Simulation summary

Formula, Symmetry, System, Theory, Remark, E_surf [J/m2]
Zn3TeO6, R-3, (11-20) surface, r²SCAN, -, 0.84
Pt2SbSn (11-20) surface, "P-6m2, #187", -, r²SCAN, -, 0.96
Al2AuRu (102) surface, "P4/mmm, #123", -, r²SCAN, -, 1.53
Be7PtTe32Zn24 (42-1) surface, "C2, #5", -, r²SCAN, -, 0.32
LiGaSe2, P-4m2, (112) surface, r²SCAN+rVV10, -, 0.54
TiTa3C4, Pm-3m, (100) surface, r²SCAN, -, 1.69
CsNbTeO6, P312, (0001) surface, r²SCAN, -, 0.29
CdF11Mg4Na3O (100) surface, "Pm, #6", -, r²SCAN+rVV10, -, 0.86
C36W35 (111) surface, "Cm, #8", -, r²SCAN, -, 3.57
ordered Sc2Se0.5S2.5 (100) surface, "C2/m, #12", -, r²SCAN, -, 0.53
AgBaCuSe4Si (001) surface, "I-4, #82", -, r²SCAN, may be polar, 0.57
Ga2KPt (100) surface, "P21/c, #14", -, r²SCAN+rVV10, -, 0.62